Calculations on Ba2RhSbO6 (Fm-3m) with DFT-r2SCAN yield a frequency of the uppermost O NQR line of 2.81 MHz.

With r2SCAN+U, we obtain for MgNiAl4O8 (R3m) a me* of 0.41 m_e.

Calculations on Fr4TlCl5 (I4) with r2SCAN+rVV10 shifted to the HSE06 gap yield a threshold energy for direct absorption of 1 per micrometer of 5.15 eV, a calculated onset energy in excess of the band gap Eg of 0.03 eV, a threshold energy for direct absorption of 10 per micrometer of 5.15 eV, an absorption coefficient at 589 nm from direct transitions of 0.00 per μm and a maximum theoretical PV efficiency for a 0.5-micrometer-thick absorber (direct absorption only) of 0.0 %.

Calculations on ZrRhPd (Cm) with DFT-r2SCAN yield a 400–700 nm absorption cross section per volume of a sphere in water in the small-particle limit of 10 μm²/μm³ and a 700–1350 nm absorption cross section per volume of a sphere in water in the small-particle limit of 4.3 μm²/μm³.